[a thermal average over PBEsol's bands (fitted to HSE06's)] ilmenite-type LN (R3̄): holes' conductivity mass on HSE06's bands = 2.034 mₑ